{"formula": "gamma′-GaSe", "sg": "R-3m", "case": "sheet, 3 layers", "observed": "bulk GaSe (ε, P-6m2): smallest direct gap 2.03 eV (single crystal, optical absorption)", "xc": "HSE12s", "calculated lowest direct bandgap [eV]": 2.189}